Computed values

monoclinic HfO$_2$ (P2$_1$/c), complex formed by a Zr substitutional on Hf and a Cu interstitial, charge +2, spin 1/2, about C1 symmetry, nucleus: O with 1 Cu at 1.90 Å and 3 Hf at 2.14 to 2.20 Å, 1.9 Å from the atom with the most spin, the lower in isotropic coupling's size of 2 such by r2SCAN on HSE06 geometries (remark: in a test radical the isotropic part was over 25% off the all-electron value) → isotropic hyperfine interaction with the oxygen-17 nucleus -36.0 MHz, anisotropic part b of the ¹⁷O hyperfine interaction (A∥ = a$_{iso}$ + 2b) -18.6 MHz